Simulation summary

r²SCAN predicts that monoclinic PdP4 (space group P2_1/c, no. 14) has an E above hull of 58 meV per atom.